Computed values

Q: What does DFT (PBEsol) give for AuNaS (#63) (remark: doubtful: two programs disagree under PBEsol)?
A: The CBM effective mass is 0.47 m_0.